We ran DFT (r2SCAN) on NaAu(SO4)2 (P21/c, No. 14) and found that its vibrational free energy (50 K) is 88 meV/atom, its vibrational free energy (100 K) is 86 meV/atom, its vibrational free energy (200 K) is 75 meV/atom, its vibrational free energy (298 K) is 57 meV/atom, its vibrational free energy (600 K) is -29 meV/atom and its vibrational free energy (1000 K) is -194 meV/atom.

When Rb2Pt(IO3)6 (R-3, No. 148) is calculated with DFT (r2SCAN), the vibrational free energy (50 K) is 61 meV/atom, the vibrational free energy (100 K) is 58 meV/atom, the vibrational free energy (200 K) is 44 meV/atom, the vibrational free energy (298 K) is 22 meV/atom, the vibrational free energy (600 K) is -82 meV/atom and the vibrational free energy (1000 K) is -276 meV/atom.